Computed values

* C2H3N3O5SZn2 in Pnma: r²SCAN+rVV10 nearest neighbours (O–H) 0.98 Å, nearest neighbours (C–H) 1.08 Å, nearest neighbours (C–N) 1.32 Å, nearest neighbours (O–S) 1.46 Å, nearest neighbours (Zn–O) 1.95 Å
* KNiAl2(PO4)3·2H2O in C2/c: r²SCAN+U nearest neighbours (H–O) 0.98 Å, nearest neighbours (P–O) 1.52 Å, nearest neighbours (Al–O) 1.77 Å, nearest neighbours (Ni–O) 2.00 Å, nearest neighbours (K–O) 2.80 Å
* ErHO in F-43m: r²SCAN nearest neighbours (Er–H) 2.25 Å, nearest neighbours (Er–O) 2.25 Å
* Na2AgCrCl6 in P21/c: r²SCAN+U nearest neighbours (Cr–Cl) 2.37 Å, nearest neighbours (Ag–Cl) 2.70 Å, nearest neighbours (Na–Cl) 2.80 Å
* Y3CmZr4O14 in R-3m: r²SCAN nearest neighbours (Zr–O) 2.08 Å, nearest neighbours (Y–O) 2.26 Å, nearest neighbours (Cm–O) 2.35 Å
* BaY4Si5O17 in P21/m: r²SCAN nearest neighbours (Si–O) 1.61 Å, nearest neighbours (Y–O) 2.20 Å, nearest neighbours (Ba–O) 2.68 Å
* YCuZn3 in Cmcm: r²SCAN nearest neighbours (Cu–Zn) 2.38 Å, nearest neighbours (Y–Cu) 3.06 Å
* Pd9Bi2Te in P4/mmm: r²SCAN nearest neighbours (Pd–Bi) 2.87 Å, nearest neighbours (Pd–Pd) 2.88 Å, nearest neighbours (Pd–Te) 2.88 Å